We ran PBEsol (partly with r²SCAN force constants) + T-matrix and Boltzmann transport on Ge on C's site in 4H-SiC (space group P63mc) (4H polytype, hexagonal (h) C site, charge +2, 2 unpaired electrons, no free-carrier scattering, averaged over directions) (remark: the same calculation in r2SCAN missed its lab check on dopants that give free carriers; the defect's scattering is probably a little low; leaves out scattering by the defect's spin or reorientation; rough, as its electronic state depends on the k-points; the force constants are rough; sensitive to a small gap between the defect's levels) and found that its lattice thermal conductivity κL (300 K, 1e17 defects/cm³) is 416 W/(m·K), its κL at room temperature with 1 × 10¹⁸ defects/cm³ is 364 W/(m·K), its kL (300 K, defect conc. 1e19 cm⁻³) is 231 W/(m·K) and its lattice thermal conductivity κL (300 K, 1e20 defects/cm³) is 89.4 W/(m·K).